First-principles data

amorphous InGaZnO_x (In/Ga/Zn molar ratio 2/2/1), Ga atom (bonded to 4 O; 2.61 Å from the defect) at interstitial H (charge +1; as a hydroxyl; nearest metals In at 2.3 Å, Ga at 2.6 Å, In at 2.6 Å, In at 2.7 Å and Ga at 2.9 Å) by r2SCAN meta-GGA (remark: not checked against measurements; a learned potential made the glass; without the cell's charged background, about 0.2 eV higher per unit of positive charge; with the core hole its sign may differ) => initial-state contribution to the Ga 1s binding energy shift from the average over Ga atoms in the defect-free film 0.04 eV, initial-state Ga 1s core-level binding energy shift relative to the same atom in the defect-free structure 0.00 eV
hydroxylated α-Al2O3(0001), with 15.3 bridging OH per nm², band of the bend of OH bonded to two Al and Hf (mixed with the rock of CH3 bonded to O; the highest in wavenumber of 3 such; one mode per cell) at the reacting site after the step O-H* + Hf(MeCp)2Me(OMe) → O-Hf(MeCp)2(OMe)* + CH4, 1.4 nm² cell by rev-vdW-DF2 (remark: not checked against measurements; the product may have lower forms) => infrared band strength per cell for out-of-plane polarisation 6.8 km/mol
neutral Cl atom interacting with a neutral Re atom in vacuum, state: lowest found, energy reference: free atoms by scalar-relativistic PBE0 (remark: not checked against measurements) => potential energy of interaction with the atoms 0.7 Å apart 565.7 eV, potential energy of interaction with the atoms 0.8 Å apart 343.6 eV, potential energy of interaction with the atoms 0.9 Å apart 210.8 eV
5-layer stack of BN in Ab Bc Cb Bc Cb stacking, anion positions in capital letters, lowest atomic plane first by rev-vdW-DF2 with spin-orbit coupling (remark: not checked against measurements) => difference in mean electrostatic potential at the atomic sites (layer 2 minus layer 1, counted from the bottom) 161.0 mV, difference in mean electrostatic potential at the atomic sites (layer 3 minus layer 2, counted from the bottom) 6.1 mV, difference in mean electrostatic potential at the atomic sites (layer 4 minus layer 3, counted from the bottom) -1.4 mV, difference in mean electrostatic potential at the atomic sites (layer 5 minus layer 4, counted from the bottom) -28.6 mV
aluminum nitride (P6₃mc, no. 186), ordered alloy with beryllium at a site fraction x = 1/8 on the aluminum sublattice, B4 parent lattice, cell formula Al₇BeN₈, cell symmetry P3m1, total charge 0, shear plane (101̄0), shear direction [1̄21̄0], all other stresses zero by r2SCAN meta-GGA => Cauchy shear stress at 21% shear strain 16.9 GPa, Cauchy shear stress at 23.2% shear strain 17.1 GPa, Cauchy shear stress at 24.5% shear strain 17.1 GPa, Cauchy shear stress at 26.2% shear strain 16.6 GPa, Cauchy shear stress at 28% shear strain 14.7 GPa
tetragonal zirconium trialuminide (I4/mmm, no. 139), Zr self-interstitial, Al3Zr-type (D0_23), interstitial void site, not a split interstitial, lowest-energy configuration found by RPBE + dilute-defect thermodynamics (remark: not checked against measurements) => Arrhenius formation energy at 300 °C at exact stoichiometry 3.58 eV, Arrhenius formation energy at 300 °C in Al-rich material (0.2 at.% excess Al) 4.96 eV, Arrhenius formation energy at 300 °C in Zr-rich material (0.2 at.% excess Zr) 2.50 eV
clean Mo(110) surface, reaction [C6H17N2Si]* + Mo(C6H6)2 → [C6H17N2Si]Mo(C6H6)* + C6H6 at a full inhibitor layer of bis(dimethylamino)dimethylsilane (bound by SiMe2(NMe2)2 → SiC6H17N2* + ½ H2; 2.0 per nm²), 1.54 nm² supercell by rev-vdW-DF2//r2SCAN+rVV10 (remark: not checked against measurements; a structure isn't fully relaxed) => ΔE_rxn (separated reactants → separated products) 2.32 eV
amorphous SiO₂ with 4.1×10¹⁴ OH/cm², reaction [C6H5N]H* + MoO2Cl2 → [C6H5N]MoO2Cl* + HCl at a full inhibitor layer of aniline (bound by aniline + OH* → C6H6N* + H2O; 3.4 per nm²), 1.45 nm² supercell by ωB97M-V//r2SCAN+rVV10 (remark: not checked against measurements; one patch of a glass that a learned potential made; the slab has a lower form) => transition-state energy referenced to the reactants at infinite separation 1.10 eV, E_a from the adsorbed state 1.72 eV, reaction energy with the products still adsorbed, referenced to the separated reactants 0.63 eV, ΔE_rxn (separated reactants → separated products) 0.51 eV
melt-quenched amorphous InGaZnO₄ (quench rate 270 K/ps), Zn atom (bonded to 4 O; 3.79 Å from the defect) at interstitial H (charge +1; as a hydroxyl; nearest metals Zn at 2.2 Å, Ga at 2.4 Å, Zn at 2.6 Å, Zn at 2.7 Å and In at 2.7 Å) by r2SCAN meta-GGA (remark: not checked against measurements; a learned potential made the glass; without the cell's charged background, about 0.2 eV higher per unit of positive charge; with the core hole its sign may differ) => initial-state contribution to the Zn 1s binding energy shift from the average over Zn atoms in the defect-free film -0.36 eV, initial-state Zn 1s core-level binding energy shift relative to the same atom in the defect-free structure 0.04 eV
cubic ruthenium aluminide (Pm3̄m, no. 221), substitutional Si on the Ru sublattice at an anti-phase boundary on (112), 1/2[111̄] shift, after a sideways translation away from the ideal geometry by PBEsol on r2SCAN geometries (remark: not checked against measurements; may be too low, as whole planes slid) => segregation energy at the site closest to the fault plane (negative = bound) -1.185 eV
reaction BC* → B* + C* on Si-terminated tetragonal WSi2(112) by harmonic transition-state theory on optB88-vdW//rev-vdW-DF2 (remark: the same calculation in rev-vdW-DF2 missed its lab check on barriers; an adsorbed atom has sunk below the surface; the surface itself rearranges) => 300 °C reverse rate constant per site at unit coverages, log10(k/s⁻¹) 5.1
amorphous InGaZnO_x (In/Ga/Zn molar ratio 2/1/1), nearest metal to an H on metal at interstitial H (charge -1) by LAK ΔSCF on r2SCAN geometries (remark: not checked against measurements; a learned potential made the glass; some sites include a lasting rearrangement of the glass; most sites probably have a lower form) => 1σ of the Ga 2p CLS (N = 7 sites with Ga as that atom) 0.21 eV, 1σ of the In 3d CLS (N = 10 sites with In as that atom) 0.25 eV, 1σ of the Zn 2p CLS (N = 10 sites with Zn as that atom) 0.23 eV
gaseous Ti(OH)3, name: trihydroxotitanium by PBE0-D3(BJ)//ωB97X-D3(BJ) (remark: not checked against measurements) => vertical IE 7.67 eV, adiabatic IP 7.34 eV, adiabatic electron affinity E_ea 0.06 eV, anion vertical electron detachment energy (VEDE) 0.79 eV
gaseous GeH2F2, name: difluorogermane by ωB97M-V without VV10//ωB97X-D3(BJ) (remark: not checked against measurements) => isotropic static electronic polarizability 4.46 Å³
perovskite (SrTiO₃)_4 containing 1 Sr-site Na and 1 O-site F, most favorable arrangement found, cell and ions relaxed, space group Cm (No. 8), referred to pseudo-cubic axes a ≤ b ≤ c by DFT (PBEsol) (remark: not checked against measurements; its symmetry isn't settled) => lattice constant a 3.851 angstrom, b 3.899 angstrom, c 3.908 angstrom, V_cell/Z 58.69 Å³, average inter-octahedral bond angle at the shared anions 167.1 degrees, maximum deviation of the cell angles from 90° 0.2 degrees
reaction 2 Co(EtCp)2(g) + 1/2 Si2Cl6(g) → Co2Si(s) + 23/6 cyclo[C(CHCH3)CHCHCHCH](g) + 7/12 C2H4(g) + 3 HCl(g) by optB88-vdW//rev-vdW-DF2 (remark: this method missed its lab check, putting depositions too far uphill) => reaction energy (electronic) 5.02 eV, free energy change of the reaction at 200 °C, 1 bar of each gas 0.82 eV, free energy change of the reaction at 300 °C, 1 bar of each gas 0.05 eV, free energy change of the reaction at 400 °C, 1 bar of each gas -0.71 eV
monoclinic (P21/c) HfO2 with Si on 6.25% of the cation sites, clamped to the polar phase's (111) plane at -2% biaxial strain, in its own lowest orientation, one quasi-random Hf30Si2O64 cell by DFT-LDA (remark: not checked against measurements; the monoclinic phase is strongly distorted) => ΔE relative to the polar Pca2_1 film -21.7 meV per formula unit
zinc-blende gallium phosphide, Ga self-interstitial, ground-state configuration in each charge state by HSE06 hybrid DFT (remark: not checked against measurements) => defect level E(+2/+1) − E_v, hydrostatic strain with ΔV/V₀ = -1.5% 0.521 eV, defect level E(+2/+1) − E_v, hydrostatic strain with ΔV/V₀ = +1.5% 0.574 eV, defect level E(+2/+1) − E_v, (001) biaxial strain of -2% 0.431 eV, defect level E(+2/+1) − E_v, (001) biaxial strain of +2% 0.457 eV, (+2/+1) charge transition level above the VBM at -1% strain under uniaxial stress along [110] 0.478 eV, (+2/+1) charge transition level above the VBM at +1% strain under uniaxial stress along [110] 0.523 eV
amorphous InGaZnO_x (In/Ga/Zn molar ratio 3/1/1), Ga atom (bonded to 4 O; 3.72 Å from the defect) at an O vacancy holding one H (charge +1; as H on metal; the missing O was bonded to 2 In and 2 Zn; nearest metals Zn at 1.8 Å, In at 2.2 Å, Zn at 2.6 Å, In at 3.1 Å and Ga at 3.1 Å) by r2SCAN meta-GGA (remark: such values missed their lab check; a learned potential made the glass) => ⁷¹Ga quadrupole coupling C_Q (eQV_zz/h) 25.6 MHz, electric-field-gradient (EFG) asymmetry η 0.74
CH₂CNH surface species on a CoSi₂(111) slab with silicon termination by r2SCAN+rVV10//rev-vdW-DF2 (remark: the same calculation in rev-vdW-DF2 missed its lab check) => chemisorption or physisorption energy (negative if bound) -2.58 eV, formation energy referenced to gas-phase CH₄, NH₃ and H₂ 2.19 eV
(111)-oriented Si surface capped with H atoms, reaction BCl3(g) + H* → BCl2* + HCl(g) (exchange with a surface group; the two bonds swap partners) at a surface Si atom, 1.15 nm² supercell by RPBE//r2SCAN+rVV10 (remark: not checked against measurements) => E_a (from the adsorbed state) 2.07 eV, E(TS) − E(separated reactants) 2.16 eV, back-reaction barrier from the surface-bound products 1.17 eV, overall kinetic barrier (largest E_later − E_earlier over all pairs of states, counting desorption) 2.16 eV
a 5-layer stack of MoS2 in AbA BcB CbC BaB AcA stacking, sites lettered from the bottom, anions in capitals by HSE06 on r2SCAN+rVV10 geometries (remark: not checked against measurements) => calculated band gap E_g 1.47 eV
the gas-phase reaction Rh(EtCp)(cod) → Rh(cod) + EtCp, cod: 1,5-cyclooctadiene by a collision-limit estimate on r2SCAN-D4//PBE0-D3(BJ) with Lindemann falloff (remark: not checked against measurements) => log10 of the upper-bound first-order rate constant (s⁻¹) at 300 °C under 100 Pa of N₂ -13.0
polar o-phase (Pca21) ZrO₂ (011) film with 8 layers of metal ions and vacuum on both sides, polar axis ∥ c, biaxial strain ε = +1.5%, 1 × (OH⁻ on the +P face, H⁺ on the −P face) added per 39 Å² surface cell by one-shot HSE06 on r2SCAN+rVV10 orbitals and geometries (remark: not checked against measurements; sensitive to the arrangement of H; the k-mesh can miss a band edge) => ionization potential of the positively poled surface 7.71 eV, ionization energy of the negative polar surface 6.32 eV, EA of the positively polarized surface 2.86 eV, EA (negative polar face) 1.47 eV, calculated band gap E_g (counting any surface states) 4.84 eV
reaction Rh(hfac)(CO)2* → Rh(CF3C(O)CC(CF3)O)(CO)2* + H* on Rh(111), hfac: hexafluoroacetylacetonate by harmonic transition-state theory on r2SCAN+rVV10//rev-vdW-DF2 (remark: the same calculation in rev-vdW-DF2 missed its lab check on barriers; the slab's lower magnetic state isn't used) => log10 k_fwd (s⁻¹) at 200 °C -0.8, log10 k_fwd (s⁻¹) at 300 °C 1.7, log10 k_fwd (s⁻¹) at 400 °C 3.5, 300 °C reverse rate constant per site at unit coverages, log10(k/s⁻¹) 2.7, log10 of the reaction probability per gas-surface collision at 300 °C 0.0
interstitially C-doped 31° (5̄ 3̄ 4)/(3̄ 2 1) asymmetric GB in theta-phase CuAl₂, site no. 50 of 95 in order of increasing energy from a machine-learning potential, 0.91 solutes per nm² by LAK + Landauer transport (remark: the same calculation in r2SCAN missed its lab check on pure metals' clean boundaries) => additional specific resistance due to the solute 0.126 fΩ m², resistance-area product 1.16 fΩ m², 1 − T̄ for electrons incident from the (5̄ 3̄ 4) grain (T̄ = mean transmission probability) 52.6 %, 1 − T̄ for electrons incident from the (3̄ 2 1) grain (T̄ = mean transmission probability) 51.1 %, area-normalized Landauer conductance 0.4472 ×10¹⁵ S/m²
decomposition of adsorbed CNH to adsorbed NH and adsorbed atomic carbon over the Si-terminated (021) surface of C49-phase TiSi₂ (lattice constants a < c < b) by rev-vdW-DF2 => C-N separation at the saddle point for the dissociating bond 1.84 angstrom, imaginary frequency of the transition state (magnitude, rigid slab) 406 cm-1, net Bader charge of the adsorbate at the transition state -2.65 e, ZPE correction to E_a,fwd -0.06 eV
O₂* dissociation into 2 O* on the Si-terminated PtSi(011) surface (lattice parameters b < a < c) by rev-vdW-DF2 (remark: this method missed its lab check; it probably has a faster way to split; no saddle, as the path falls straight to the products; a reactant or product has no intact minimum) => maximum energy along the proposed reaction path, relative to the gas-phase reactant -2.75 eV
neutral Be atom interacting with a neutral Ge atom in vacuum, lowest-energy state found, classical scattering from the repulsive branch, as a function of c.m. collision energy by scalar-relativistic LDA (remark: not checked against measurements) => MTCS at 100 eV 1.89 Å², MTCS at 300 eV 0.994 Å², MTCS at 1000 eV 0.421 Å², MTCS at 3000 eV 0.164 Å²
HfF4 adsorbed on hydroxylated monoclinic HfO2(-111), with 2.3 terminal OH and 2.3 bridging OH per nm², coverage 0.76 per nm², intact by ωB97M-V//r2SCAN+rVV10 (remark: not checked against measurements) => E_slab+ads − E_slab − E_ads,free -3.60 eV
reaction TiBr4* + SiCl3* → TiBr3* + SiBrCl3* on Si-terminated TiSi(210) (axes b < c < a) by rev-vdW-DF2 (remark: this method missed its lab check; close to its periodic image, so may depend on the cell's size; a lower path, on which other bonds change too, may exist; the barrier may be too low, as DFT didn't follow the whole path) => E_TS − E_IS, with the reactants adsorbed separately as the initial state 1.78 eV
Al-doped polar orthorhombic (Pca2_1) ZrO₂ with Al on 6.25% of cation sites, compensating vacancies on 1.56% and uncompensated vacancies on 1.56% of the O sites, cell and ions relaxed to zero stress, single Zr₃₀Al₂O₆₂ SQS cell, single-domain state, 1 along the long axis, 3 along P measured from the fluorite phase by r2SCAN meta-GGA (remark: not checked against measurements) => C44 70 GPa, C55 49 GPa, C66 95 GPa